tetragonal U4Pt2C3 (space group No. 123)
functional: DFT-PBE
volumetric mass density: 15.13 g/cc
E_compound − E_competing phases: 63 meV/atom
cohesion energy: 6.94 eV/atom
N(EF): 1.95 per eV per atom

tetragonal LaMg2Si2 (space group No. 123)
functional: DFT-r2SCAN
volumetric mass density: 3.73 g/cc
E_compound − E_competing phases: -26 meV/atom
cohesion energy: 3.86 eV/atom
N(EF): 0.30 per eV per atom

fluorite-type ytterbium(II) fluoride
functional: DFT-PBE
volumetric mass density: 7.79 g/cc
cohesion energy: 5.00 eV/atom
N(EF): 0.65 per eV per atom
expt.: density 7.985 g/cm³ (293 K)

CsNaH2 (space group P4/nmm)
functional: DFT-r2SCAN
volumetric mass density: 2.91 g/cc
E_compound − E_competing phases: 2 meV/atom
cohesion energy: 1.88 eV/atom

orthorhombic MnGa (space group No. 51)
functional: DFT-r2SCAN
volumetric mass density: 7.26 g/cc
E_compound − E_competing phases: 56 meV/atom
cohesion energy: 3.21 eV/atom
N(EF): 0.47 per eV per atom

rhombohedral Dy3In14Mo4S32 (space group No. 160)
functional: DFT-r2SCAN
volumetric mass density: 4.81 g/cc
E_compound − E_competing phases: 63 meV/atom

orthorhombic Fe2CoSn3 (space group No. 65)
functional: DFT-PBE
volumetric mass density: 8.23 g/cc
E_compound − E_competing phases: 18 meV/atom
cohesion energy: 4.07 eV/atom
N(EF): 0.70 per eV per atom

cubic Li3Ni2Ga3 (space group No. 224)
functional: DFT-PBE
volumetric mass density: 5.61 g/cc
cohesion energy: 3.14 eV/atom
N(EF): 0.36 per eV per atom

hexagonal FeInO3
functional: r2SCAN+U
volumetric mass density: 6.14 g/cc

tetragonal EuNi2Ru2B4 (space group No. 105)
functional: DFT-PBE
volumetric mass density: 8.51 g/cc
E_compound − E_competing phases: 79 meV/atom
cohesion energy: 5.88 eV/atom
N(EF): 0.73 per eV per atom

tetragonal V5Ni4P4 (space group No. 87)
functional: DFT-PBE
volumetric mass density: 6.59 g/cc
E_compound − E_competing phases: -24 meV/atom
cohesion energy: 5.37 eV/atom
N(EF): 0.66 per eV per atom

orthorhombic phospham (PN2H) (space group No. 19)
functional: DFT-PBE
volumetric mass density: 2.48 g/cc
cohesion energy: 4.42 eV/atom

orthorhombic BeCN2 (space group No. 36)
functional: r2SCAN+rVV10
volumetric mass density: 1.88 g/cc
E_compound − E_competing phases: 150 meV/atom
cohesion energy: 5.79 eV/atom

monoclinic CsScHfO4 (space group No. 11)
functional: DFT-r2SCAN
volumetric mass density: 5.57 g/cc
E_compound − E_competing phases: -4 meV/atom
cohesion energy: 6.56 eV/atom

monoclinic Cs2AgAuCl6 (space group No. 4)
functional: r2SCAN+rVV10
volumetric mass density: 4.30 g/cc
E_compound − E_competing phases: 82 meV/atom
cohesion energy: 2.94 eV/atom

Cu2MgO2 (space group P-3m1)
functional: DFT-PBE
volumetric mass density: 5.85 g/cc
E_compound − E_competing phases: 214 meV/atom
cohesion energy: 4.05 eV/atom
N(EF): 0.78 per eV per atom

cubic Fe3Rh (space group No. 225)
functional: DFT-r2SCAN
volumetric mass density: 8.92 g/cc
E_compound − E_competing phases: 23 meV/atom
cohesion energy: 5.00 eV/atom
N(EF): 0.28 per eV per atom

orthorhombic hafnium dichloride (HfCl2) (space group No. 62)
functional: r2SCAN+D3
volumetric mass density: 6.31 g/cc
E_compound − E_competing phases: 73 meV/atom

trigonal KLi2AcBi2 (space group No. 164)
functional: DFT-r2SCAN
volumetric mass density: 6.03 g/cc
cohesion energy: 2.88 eV/atom

monoclinic SbICl2 (space group No. 11)
functional: rev-vdW-DF2
volumetric mass density: 4.18 g/cc

NaLuW2O8 (space group I-4m2)
functional: DFT-r2SCAN
volumetric mass density: 6.78 g/cc
E_compound − E_competing phases: 67 meV/atom
cohesion energy: 6.33 eV/atom

tetragonal KCu2VO4 (space group No. 121), nonmagnetic calculation
functional: DFT-r2SCAN
volumetric mass density: 4.63 g/cc
cohesion energy: 4.76 eV/atom

rhombohedral Ba2CuAuO2 (space group No. 166)
functional: DFT-r2SCAN
volumetric mass density: 6.03 g/cc
E_compound − E_competing phases: 152 meV/atom
cohesion energy: 4.55 eV/atom

rhombohedral lead iron tantalate (Pb2FeTaO6) (space group No. 160)
functional: r2SCAN+U
volumetric mass density: 9.58 g/cc
E_compound − E_competing phases: 36 meV/atom